Simulation summary

[r2SCAN+rVV10] bare (0001)-oriented β-Si3N4 surface, C atom (bonded to H and 2 C, and to Si of the surface) of intact adsorbed Pt(MeCp)Me3, surface coverage 0.67 nm⁻² (remark: the surface is metastable, as it has a lower form; partly dissociated, with a bond stretched by over 18%; at best metastable, as a reacted form is lower): bond distance R(C–H) = 1.10 Å, interatomic distance between bonded C atoms = 1.49 Å, carbon–silicon bond distance to the surface = 1.89 Å, height z (z = 0 at the top heavy atom of the adsorbate-free surface) = 1.4 Å
[r2SCAN+rVV10] hydroxylated monoclinic HfO2(-111), with 2.3 terminal OH and 2.3 bridging OH per nm², C atom (in C11H19O2; bonded to 3 H and C; one of 6 alike) of reacted 2,2,6,6-tetramethyl-3,5-heptanedione (enol) (split into C11H19O2 (on Hf) and H (on O)), coverage 0.57 per nm² (remark: other products may be lower): bond distance R(C–H) = 1.09 Å, interatomic distance between bonded C atoms = 1.53 Å, height z (z = 0 at the top heavy atom of the adsorbate-free surface) = 2.0 Å
[r2SCAN+rVV10] clean Cu(111), C atom (in C2H5; bonded to 2 H and C, and to 3 Cu of the surface) of the adsorbed product of the step ZnEt* → Zn* + Et* (earlier: ZnEt2 dissociates at its bond to Et), surface coverage 1.14 nm⁻² (remark: the product may have lower forms): bond distance R(C–H) = 1.11 Å, interatomic distance between bonded C atoms = 1.54 Å, shortest C–Cu_surf bond distance = 2.16 Å, longest C–Cu(surf) bond length = 2.35 Å, height z (z = 0 at the top heavy atom of the adsorbate-free surface) = 1.8 Å
[r2SCAN+rVV10] clean Ru(0001), C atom (bonded to H and 2 C, and to Ru of the surface; one of 4 alike) of intact adsorbed (benzene)(1,3-cyclohexadiene)ruthenium, surface coverage 0.99 nm⁻² (remark: partly dissociated, with a bond stretched by over 18%): bond distance R(C–H) = 1.09 Å, shortest C–C bond length = 1.44 Å, max. C-C bond distance = 1.49 Å, carbon–ruthenium bond distance to the surface = 2.23 Å, height z (z = 0 at the top heavy atom of the adsorbate-free surface) = 2.3 Å
[r2SCAN+rVV10] (101) surface of α-cristobalite SiO2 with a single-silanol density of 4.9 nm⁻², C atom (bonded to 2 H, C and Al; C-C 1.54 Å, C-Al 1.95 Å) of intact adsorbed AlEt2Cl, surface coverage 0.61 nm⁻²: bond distance R(C–H) = 1.10 Å, height z (z = 0 at the top heavy atom of the adsorbate-free surface) = 2.9 Å
[r2SCAN+rVV10] clean NiSi(010) (Pnma setting, b the shortest axis), C atom (bonded to 3 H and N; one of 6 alike) of intact adsorbed HfCp(NMe2)3, surface coverage 0.44 nm⁻² (remark: the thin slab distorts; the surface is metastable, as it has a lower form): bond distance R(C–H) = 1.10 Å, bond distance R(C–N) = 1.45 Å, height z (z = 0 at the top heavy atom of the adsorbate-free surface) = 3.2 Å
[r2SCAN+rVV10] hydroxylated α-Al2O3(0001), with 15.3 bridging OH per nm², C atom (in a molecule with no bond to the surface; bonded to H and 2 C; one of 5 alike) of intact adsorbed PhSH, coverage 0.73 per nm²: bond distance R(C–H) = 1.08 Å, shortest C–C bond length = 1.39 Å, max. C-C bond distance = 1.40 Å, height z (z = 0 at the top heavy atom of the adsorbate-free surface) = 3.1 Å
[r2SCAN+rVV10] clean W(110), C atom (bonded to 3 H and Al) of intact adsorbed AlMe2Cl, surface coverage 0.88 nm⁻² (remark: at best metastable, as a reacted form is lower): bond distance R(C–H) = 1.09 Å, bond distance R(C–Al) = 1.96 Å, height z (z = 0 at the top heavy atom of the adsorbate-free surface) = 3.8 Å
[r2SCAN+rVV10] bare (010)-oriented β-Ga2O3 surface, C atom (in C6H18HfN3; bonded to 3 H and N; 2.4 Å above the adsorbate-free surface's top heavy atom) of the adsorbed product of the step Hf(NMe2)4 → Hf(NMe2)3* + NMe2*, surface coverage 0.73 nm⁻² (remark: the surface is metastable, as it has a lower form; the product may have lower forms): bond distance R(C–H) = 1.09 Å, bond distance R(C–N) = 1.48 Å
[r2SCAN+rVV10] clean anatase TiO2(101) surface, C atom (in CH3; bonded to 3 H, and to Ti of the surface; one of 2 alike) of the adsorbed product of the step AlMe2* → AlMe* + Me* (earlier: AlMe3 monomer dissociates at its bond to Me), surface coverage 0.86 nm⁻² (remark: the product may have lower forms): bond distance R(C–H) = 1.09 Å, carbon–titanium bond distance to the surface = 2.07 Å, height z (z = 0 at the top heavy atom of the adsorbate-free surface) = 1.6 Å
[r2SCAN+rVV10] hydroxylated hexagonal La2O3(0001), with 10.0 OH per nm², C atom (in C9H24N3Zr; bonded to 3 H and C; one of 3 alike) of the adsorbed product of the step O-H* + Zr(NEtMe)4 → O-Zr(NEtMe)3* + HNEtMe, coverage 0.83 per nm² (remark: one of several forms of this termination; the surface is metastable, as it has a lower form; the product may have lower forms): bond distance R(C–H) = 1.09 Å, interatomic distance between bonded C atoms = 1.53 Å, height z (z = 0 at the top heavy atom of the adsorbate-free surface) = 3.8 Å
[r2SCAN+rVV10] pristine AlN(10-10), C atom (bonded to H and 2 C) of intact adsorbed hexafluoroacetylacetone (enol), surface coverage 1.08 nm⁻² (remark: at best metastable, as a reacted form is lower): bond distance R(C–H) = 1.08 Å, shortest C–C bond length = 1.34 Å, max. C-C bond distance = 1.51 Å, height z (z = 0 at the top heavy atom of the adsorbate-free surface) = 2.5 Å
[r2SCAN+rVV10] bare monoclinic ZrO2(-111), C atom (bonded to 3 H and C; 2.3 Å above the adsorbate-free surface's top heavy atom) of intact adsorbed AlEt3, coverage 0.75 per nm²: bond distance R(C–H) = 1.10 Å, interatomic distance between bonded C atoms = 1.54 Å
[r2SCAN+rVV10] bare Co(0001), C atom (bonded to H, 2 C and Ru; one of 5 alike) of intact adsorbed RuCp2, coverage 1.19 per nm² (remark: partly dissociated, with a bond stretched by over 18%; at best metastable, as a reacted form is lower): bond distance R(C–H) = 1.08 Å, interatomic distance between bonded C atoms = 1.43 Å, bond distance R(C–Ru) = 2.23 Å, height z (z = 0 at the top heavy atom of the adsorbate-free surface) = 3.3 Å
[r2SCAN+rVV10] fluorinated wurtzite ZnO(10-10) (F coverage 11.9 nm⁻²), C atom (in C2H6In; bonded to 3 H and In; C-In 2.15 Å) of reacted InMe3 (split into C2H6In (on F and O) and CH3 (on Zn)), surface coverage 0.75 nm⁻² (remark: the surface is metastable, as it has a lower form; other products may be lower): bond distance R(C–H) = 1.09 Å, height z (z = 0 at the top heavy atom of the adsorbate-free surface) = 0.6 Å
[r2SCAN+rVV10] Si(100)-(2×1), with one OH and one H on each dimer, and every OH on the same side of the row, C atom (in a molecule with no bond to the surface; bonded to 3 H and Si; one of 3 alike) of intact adsorbed SiMe3(OMe), coverage 0.85 per nm² (remark: the surface is metastable, as it has a lower form): bond distance R(C–H) = 1.09 Å, bond distance R(C–Si) = 1.86 Å, height z (z = 0 at the top heavy atom of the adsorbate-free surface) = 3.3 Å
[r2SCAN+rVV10] clean Ta(110), C atom (in C10H8Mg; bonded to H, 2 C and Mg; one of 5 alike) of reacted MgCp2 (split into C10H8Mg (on Ta) and 2 × H (on Ta)), surface coverage 0.81 nm⁻² (remark: other products may be lower): bond distance R(C–H) = 1.08 Å, shortest C–C bond length = 1.40 Å, max. C-C bond distance = 1.41 Å, bond distance R(C–Mg) = 2.43 Å, height z (z = 0 at the top heavy atom of the adsorbate-free surface) = 3.8 Å
[r2SCAN+rVV10] Mo(110) surface with a 1/2 ML (2×1) oxygen overlayer in threefold sites, C atom (in C3H8N; bonded to 3 H and N) of reacted Hf(NEtMe)4 (split into C9H24HfN3 (on Mo and O) and C3H8N (on Mo)), surface coverage 0.55 nm⁻² (remark: other products may be lower): bond distance R(C–H) = 1.10 Å, bond distance R(C–N) = 1.46 Å, height z (z = 0 at the top heavy atom of the adsorbate-free surface) = 1.6 Å